First-principles data

Q: What does HSE give for a zinc–tin defect pair (Zn$_{\mathrm{Si}}$–Sn$_{\mathrm{Si}}$) in diamond cubic Si (charge -1, spin 1/2, about C3v symmetry, nucleus: Si with 4 Si at 2.35 to 2.36 Å, 7.67 Å from the atom with the most spin, mean of 3 alike) (remark: the isotropic part lacks core polarization)?
A: The principal ²⁹Si hyperfine value (smallest in size) is -7.21 MHz, the principal ²⁹Si hyperfine value (middle in size) is -7.49 MHz and the principal ²⁹Si hyperfine value (largest in size) is -12.7 MHz.

Task: estimate the vdW-DF2 result for HCl over Pt(111) partly covered by a (2×2) O adlayer of one-quarter monolayer in fcc threefold hollows (coverage 0.94 per nm², intact) (remark: not checked against measurements; at best metastable, as a reacted form is lower in r2SCAN+rVV10).
Answer: adsorption energy (negative if bound) -0.28 eV

Task: estimate the RPBE//rev-vdW-DF2 result for CH3C(C)CH3 adsorbed on Mo(110) (remark: the same calculation in rev-vdW-DF2 missed its lab check).
Answer: formation energy (against CH4(g) and H2(g)) 3.58 eV

Q: What does rev-vdW-DF2 give for Hdmap adsorbed on Ni/Si-terminated NiSi(010) (axes b < a < c) (Hdmap: 1-dimethylamino-2-propanol) (remark: this method missed its lab check on binding energies)?
A: The harmonic free energy of adsorption at 10 Pa (200 °C) is 0.09 eV, the harmonic free energy of adsorption at 10 Pa (300 °C) is 0.38 eV and the harmonic free energy of adsorption at 10 Pa (400 °C) is 0.68 eV.